Within PET-OMat-S (machine-learned potential), Ti5Co4Cu in P4/mmm (remark: without LO-TO splitting) is found to have a highest optical phonon frequency at Γ of 299 1/cm.
Within PET-OMat-S (machine-learned potential), LaVN2 in P3121 (remark: without LO-TO splitting) is found to have a highest optical phonon frequency at Γ of 740 1/cm.
Within DFT-PBEsol, MoCoNi2 in Cmcm (remark: without LO-TO splitting) is found to have a highest optical phonon frequency at Γ of 285 1/cm.
Within SevenNet-l3i5 (machine-learned potential), YSc2Te4 in C2/m (remark: without LO-TO splitting) is found to have a highest optical phonon frequency at Γ of 230 1/cm.
Within PET-OMat-S (machine-learned potential), Y2Pd4Sn in R-3m (remark: without LO-TO splitting) is found to have a highest optical phonon frequency at Γ of 180 1/cm.
Within PET-OMat-S (machine-learned potential), Au8Ge in I4/mmm (remark: without LO-TO splitting) is found to have a highest optical phonon frequency at Γ of 116 1/cm.
Y3CuAl5 in P-62m was studied in PET-MAD-S 1.6 (machine-learned potential) (remark: without LO-TO splitting), where its highest optical phonon frequency at Γ equals 301 1/cm.
Within DFT-PBEsol, Rh5CoAl4 in P4/mmm (remark: without LO-TO splitting) is found to have a highest optical phonon frequency at Γ of 407 1/cm.
La2Rh2Pd in Immm was studied in DFT-PBEsol (remark: without LO-TO splitting), where its highest optical phonon frequency at Γ equals 198 1/cm.
TaPt in Cmcm was studied in EAM (force field) (remark: without LO-TO splitting), where its highest optical phonon frequency at Γ equals 142 1/cm.
Within DFT-PBEsol, Ag7In6 in R-3m (remark: without LO-TO splitting) is found to have a highest optical phonon frequency at Γ of 204 1/cm.
Ru2CoNiGe4 in Cm was studied in DFT-PBEsol (remark: without LO-TO splitting), where its highest optical phonon frequency at Γ equals 307 1/cm.
Within MACE-MPA-0 (machine-learned potential), RuRh2Pd in R-3m (remark: without LO-TO splitting) is found to have a highest optical phonon frequency at Γ of 216 1/cm.
BaFeO6I in P312 was studied in DFT-PBEsol (remark: not the ground state; without LO-TO splitting), where its highest optical phonon frequency at Γ equals 671 1/cm.
Zr2AgAl in I4/mmm was studied in DFT-PBEsol (remark: without LO-TO splitting), where its highest optical phonon frequency at Γ equals 300 1/cm.
Within PET-MAD-S 1.6 (machine-learned potential), Ba2AuCuAs2 in P-6m2 (remark: without LO-TO splitting) is found to have a highest optical phonon frequency at Γ of 147 1/cm.
Nb4BSi in P4/mcc was studied in MACE-MPA-0 (machine-learned potential) (remark: without LO-TO splitting), where its highest optical phonon frequency at Γ equals 498 1/cm.
Within MACE-MPA-0 (machine-learned potential), Ta4CN in C2/m (remark: without LO-TO splitting) is found to have a highest optical phonon frequency at Γ of 552 1/cm.
In3Al2P2As3 in Imm2 was studied in PET-OMat-S+D3(BJ) (machine-learned potential) (remark: without LO-TO splitting), where its highest optical phonon frequency at Γ equals 397 1/cm.
Within PET-OMat-S (machine-learned potential), Au2Sn3 in R-3c (remark: without LO-TO splitting) is found to have a highest optical phonon frequency at Γ of 156 1/cm.
BaIrIn2 in R3m was studied in PET-MAD-S 1.6 (machine-learned potential) (remark: without LO-TO splitting), where its highest optical phonon frequency at Γ equals 168 1/cm.
Within PET-OMat-S+D3(BJ) (machine-learned potential), Sb2SSe2 in R3m (remark: without LO-TO splitting) is found to have a highest optical phonon frequency at Γ of 253 1/cm.
ZrTi2V2N5 in I4/mmm was studied in DFT-PBEsol (remark: without LO-TO splitting), where its highest optical phonon frequency at Γ equals 665 1/cm.
Within DFT-PBEsol, Au3In2Bi2 in C2/m (remark: without LO-TO splitting) is found to have a highest optical phonon frequency at Γ of 133 1/cm.
Within MACE-MPA-0 (machine-learned potential), HfZrAg in P4/nmm (remark: doubtful: it relaxed to a cell whose proportions differ from the given one's by over 8%; without LO-TO splitting) is found to have a highest optical phonon frequency at Γ of 168 1/cm.
Within MACE-MPA-0 (machine-learned potential), Cr5Co in Cmmm (remark: without LO-TO splitting) is found to have a highest optical phonon frequency at Γ of 248 1/cm.
In2BP3 in I-4m2 was studied in DFT-PBEsol (remark: without LO-TO splitting), where its highest optical phonon frequency at Γ equals 605 1/cm.
ScRhCu2 in I4/mmm was studied in DFT (LDA) (remark: without LO-TO splitting), where its highest optical phonon frequency at Γ equals 275 1/cm.
Within PET-OMat-S (machine-learned potential), FeCo4 in P-3m1 (remark: without LO-TO splitting) is found to have a highest optical phonon frequency at Γ of 270 1/cm.
Within DFT-PBEsol, HfPdZn4 in P4/mmm (remark: without LO-TO splitting) is found to have a highest optical phonon frequency at Γ of 195 1/cm.
Sc2In3 in P4/m was studied in DFT-PBEsol (remark: without LO-TO splitting), where its highest optical phonon frequency at Γ equals 212 1/cm.
Fe4Pd5 in I4/mmm was studied in DFT-PBEsol (remark: without LO-TO splitting), where its highest optical phonon frequency at Γ equals 240 1/cm.